Calculated properties

With DFT (LDA), we obtain for ZrO$_{2}$, polar orthorhombic phase (Pca21) (pinned to the (011) surface mesh of the polar phase at 0% biaxial strain, own lowest-energy film orientation) (remark: not checked against measurements) a calculated E$_{g}$ of 3.90 eV.
Calculations on 6-layer MoS$_{2}$ with stacking order AbA-CaC-AbA-BcB-AbA-BcB (sites labeled bottom to top, uppercase for anions and lowercase for cations) with optB86b-vdW (remark: not checked against measurements) yield a calculated E$_{g}$ of 0.94 eV.
With HSE06 on r2SCAN+rVV10 geometries, we obtain for O$_{13}$Sr$_{5}$Zr$_{4}$ (space group Cmc2$_{1}$) a calculated E$_{g}$ of 5.36 eV.
With HSE06 on r2SCAN+rVV10 geometries, we obtain for polar orthorhombic (Pca21) Hf$_{0.5}$Zr$_{0.5}$O$_{2}$ with Sc on 12.5% of the cation sites and Mo on 6.25% of the cation sites (fully relaxed at zero stress, one Hf$_{13}$Zr$_{13}$Sc$_{4}$Mo$_{2}$O$_{64}$ special quasirandom structure, uniform switching path that exchanges the polar and spacer layers) (remark: another path to the same state is lower) a calculated E$_{g}$ (at the transition state) of 3.40 eV.
With HSE06 on r2SCAN+rVV10 geometries, we obtain for parallel-stacked bilayer WSi$_{2}$N$_{4}$ (AbBcBbA BcCaCcB) (with -2% biaxial strain applied, stacking notation starts at the bottom, capitals mark anions) (remark: not checked against measurements) a calculated E$_{g}$ of 3.27 eV.
Calculations on a homobilayer of antiparallel GaSe-type AlS in the AbbA BaaB configuration (sites labeled bottom to top, uppercase for anions and lowercase for cations) with r2SCAN+rVV10 (remark: not checked against measurements) yield a calculated E$_{g}$ of 2.08 eV.
Calculations on non-polar orthorhombic (Pbcn) HfO2 with N on 3.12% of the anion sites and F on 3.12% of the anion sites (stress-free, Hf32O60N2F2 cell) with HSE06 on r2SCAN+rVV10 geometries (remark: not checked against measurements) yield a calculated E$_{g}$ (counting any defect levels) of 5.54 eV.
Calculations on TiO$_{2}$:Nd,H (rutile, 1 Nd_Ti + 1 H_i in 16 f.u.) (lowest in energy of the arrangements tried, cell shape and volume relaxed, space group P1) with HSE06 on r2SCAN+rVV10 geometries (remark: not checked against measurements; the rutile cell is partly reconstructed; the rutile cell can't hold a distortion that may lower it; 4f levels left out) yield a calculated E$_{g}$ of 3.51 eV.
With HSE06 on r2SCAN+rVV10 geometries, we obtain for zb-AlN:Ca,Ge with Ca on 25% and Ge on 25% of cation sites (no applied stress, one SQS realization with cell contents Al$_{24}$Ca$_{12}$Ge$_{12}$N$_{48}$) (remark: this method missed its lab check) a calculated E$_{g}$ (counting any defect levels) of 2.28 eV.
With DFT-PBEsol, we obtain for layered hexagonal (held flat) AlN with Zn on 8.33% of the cation sites and Hf on 8.33% of the cation sites (clamped to the wurtzite phase's (0001) plane at -1% biaxial strain, one quasi-random Al40Zn4Hf4N48 cell) (remark: the same calculation in HSE06 missed its lab check) a calculated E$_{g}$ (counting any defect levels) of 2.07 eV.
Calculations on polar orthorhombic (Pca21) HfO$_{2}$ with Sc on 6.25% of the cation sites and W on 3.12% of the cation sites (0 GPa, one Hf$_{29}$Sc$_{2}$WO$_{64}$ quasirandom supercell, lowest of the unconstrained ferroelectric switching paths found, 32 formula units) with HSE06 on r2SCAN+rVV10 geometries yield a calculated E$_{g}$ (at the transition state) of 4.11 eV.
With DFT (LDA), we obtain for antipolar orthorhombic (Pbca) ZrO$_{2}$ doped with 6.25 cat.% Nd, charge-compensated by oxygen vacancies on 1.56% of the O sites (Zr$_{30}$Nd$_{2}$O$_{63}$ SQS supercell, one configuration, matched to the polar phase's (001) plane at 0% biaxial strain, own lowest-energy orientation) (remark: not checked against measurements; 4f levels left out) a calculated E$_{g}$ (counting any defect levels) of 3.40 eV.
With DFT-PBEsol, we obtain for polar orthorhombic (space group No. 29) HfO$_{2}$ co-substituted with La (3.12% of cation sites) and Y (3.12% of cation sites) plus compensating O-site vacancies (1.56% of O sites) (no applied stress, one SQS realization with cell contents Hf$_{30}$LaYO$_{63}$) (remark: not checked against measurements) a calculated E$_{g}$ (counting any defect levels) of 3.48 eV.
With r2SCAN+rVV10, we obtain for layered hexagonal Al$_{0.67}$Sc$_{0.33}$N doped with 16.7 cat% Y, held flat (in-plane lattice fixed to that of wurtzite (0001) at -1% biaxial strain, one Al$_{24}$Sc$_{16}$Y$_{8}$N$_{48}$ special quasirandom structure) (remark: the same calculation in HSE06 missed its lab check) a calculated E$_{g}$ (counting any defect levels) of 1.37 eV.
With r2SCAN+rVV10, we obtain for 1L PbGeSSe (SnS-type, top Ge/S, bottom Pb/Se) (polar input structure, geometry optimized) (remark: not checked against measurements; another form is lower than the polar one) a calculated E$_{g}$ of 1.34 eV.
With HSE06 on r2SCAN+rVV10 geometries, we obtain for wurtzite Al0.67Sc0.33N with Si on 4.17% of the cation sites and C on 4.17% of the anion sites (stress-free, one quasi-random Al30Sc16Si2C2N46 cell) (remark: this method missed its lab check) a calculated E$_{g}$ (counting any defect levels) of 3.34 eV.
With HSE06 on r2SCAN+rVV10 geometries, we obtain for wurtzite GaN with Cr on 8.33% of the cation sites (stress-free, one quasi-random Ga44Cr4N48 cell, lowest unconstrained path found for polarization reversal in 48 formula units) a calculated E$_{g}$ (at the transition state) of 1.89 eV.
Calculations on orthorhombic antipolar HfO$_{2}$ (space group No. 61, Pbca) containing lanthanum on 6.25% and niobium on 6.25% of its cation sites (Hf$_{28}$La$_{2}$Nb$_{2}$O$_{64}$ SQS supercell, one configuration, matched to the polar phase's (001) plane at +2% biaxial strain, own lowest-energy orientation) with DFT (LDA) (remark: not checked against measurements) yield a calculated E$_{g}$ (counting any defect levels) of 2.92 eV.
Calculations on HfO$_{2}$:Gd (Pca2₁, 12.5% cation-site substitution, 3.12% of O sites vacant for charge balance) ((001) thin film, in-plane biaxial strain 0%, one Hf$_{28}$Gd$_{4}$O$_{62}$ quasirandom supercell, homogeneous ferroelectric switching along the Pbcm path in which O²⁻ penetrates the cation planes) with HSE06 on r2SCAN+rVV10 geometries (remark: 4f levels left out) yield a calculated E$_{g}$ (at the transition state) of 4.84 eV.
With HSE06 on r2SCAN+rVV10 geometries, we obtain for Hf$_{0.5}$Zr$_{0.5}$O$_{2}$:Ba (Pca2₁, 6.25% cation-site substitution, 3.12% of O sites vacant for charge balance) ((111)-oriented film at -2% biaxial strain, single Hf$_{15}$Zr$_{15}$Ba$_{2}$O$_{62}$ special quasirandom structure, lowest unconstrained polarization-switching path found for 32 formula units) a calculated E$_{g}$ (at the transition state) of 5.51 eV.
Calculations on a 0°-aligned MgCl$_{2}$-on-SnS$_{2}$ heterobilayer with AbC-BcA stacking order (stacking listed bottom to top, anions in uppercase, layers strained to a common in-plane lattice constant) with HSE06 on r2SCAN+rVV10 geometries (remark: not checked against measurements) yield a calculated E$_{g}$ of 2.45 eV.
Calculations on polar orthorhombic ZrO$_{2}$ (space group Pca2_1) with 3.12% of the cations replaced by La and 1.56% of the anions replaced by Cl (σ = 0, Zr$_{31}$LaO$_{63}$Cl SQS (one configuration), homogeneous P reversal through P4_2/nmc) with HSE06 on r2SCAN+rVV10 geometries yield a calculated E$_{g}$ (at the transition state) of 5.57 eV.
With DFT (LDA), we obtain for the layered Ruddlesden-Popper perovskite Ca$_{4}$Hf$_{3}$O$_{10}$ ((001) epilayer with +2% biaxial strain, sp. gr. P21/c) (remark: not checked against measurements; the Ruddlesden-Popper cell can't hold tilts that may lower it) a calculated E$_{g}$ of 4.25 eV.
Calculations on Cd-substituted wurtzite ZnO (8.33% cation-site substitution) ((0001) film, -2% biaxial strain, one Zn$_{44}$Cd$_{4}$O$_{48}$ SQS) with r2SCAN+rVV10 (remark: the same calculation in HSE06 missed its lab check) yield a calculated E$_{g}$ (counting any defect levels) of 1.01 eV.
With HSE06 on r2SCAN+rVV10 geometries, we obtain for halite-structured Al$_{0.75}$Sc$_{0.25}$N with a cation-site Hf occupancy of 4.17% and an anion-site C occupancy of 4.17% (no applied stress, one SQS realization with cell contents Al$_{34}$Sc$_{12}$Hf$_{2}$C$_{2}$N$_{46}$) (remark: this method missed its lab check) a calculated E$_{g}$ (counting any defect levels) of 2.43 eV.
Calculations on (La, Sb) co-doped rutile TiO$_{2}$ with 1 La and 1 Sb on Ti sites in 16 formula units (lowest in energy of the arrangements tried, cell shape and volume relaxed, space group P1) with DFT (LDA) (remark: not checked against measurements; the rutile cell is partly reconstructed; the rutile cell can't hold a distortion that may lower it) yield a calculated E$_{g}$ of 1.83 eV.
Calculations on Sr/Ta co-substituted Hf$_{0.5}$Zr$_{0.5}$O$_{2}$ (monoclinic, P21/c) with cation fractions of 3.12% and 6.25%, respectively (no applied stress, one SQS realization with cell contents Zr$_{15}$Hf$_{14}$Ta$_{2}$SrO$_{64}$) with DFT-HSE06 (remark: not checked against measurements) yield a calculated E$_{g}$ (counting any defect levels) of 5.22 eV.
With DFT-HSE06, we obtain for t-phase ZrO$_{2}$ (space group P42/nmc) with 6.25 cation% Ca and 12.5 cation% Nb (no applied stress, one SQS realization with cell contents Zr$_{26}$Nb$_{4}$Ca$_{2}$O$_{64}$) (remark: not checked against measurements; the tetragonal cell is distorted, and is tetragonal only on average) a calculated E$_{g}$ (counting any defect levels) of 4.94 eV.
With HSE06 on r2SCAN+rVV10 geometries, we obtain for bilayer PbCl$_{2}$ with CdI$_{2}$-type layers in parallel AbC AbC registry (sites labeled bottom to top, uppercase for anions and lowercase for cations) (remark: not checked against measurements) a calculated E$_{g}$ of 3.87 eV.
Calculations on t-phase HfO$_{2}$ (space group P42/nmc) with 3.12 cation% Sc and 3.12 cation% P (no applied stress, one SQS realization with cell contents Hf$_{30}$ScPO$_{64}$) with DFT (LDA) (remark: not checked against measurements) yield a calculated E$_{g}$ (counting any defect levels) of 4.41 eV.
Calculations on monoclinic La:HfO$_{2}$ (space group P21/c) with 12.5% La on the cation sublattice, 3.12% compensating vacancies on the O sublattice and sequential dopant filling of adjacent cation layers perpendicular to the polar phase's c axis (Hf$_{28}$La$_{4}$O$_{62}$ cell at its equilibrium lattice parameters) with DFT-PBEsol (remark: not checked against measurements) yield a calculated E$_{g}$ (counting any defect levels) of 4.00 eV.
Calculations on polar orthorhombic (Pca21) ZrO$_{2}$ with Sc on 6.25% of the cation sites and V on 6.25% of the cation sites (0 GPa, one Zr$_{28}$Sc$_{2}$V$_{2}$O$_{64}$ quasirandom supercell, lowest of the unconstrained ferroelectric switching paths found, 32 formula units) with HSE06 on r2SCAN+rVV10 geometries yield a calculated E$_{g}$ (at the transition state) of 3.63 eV.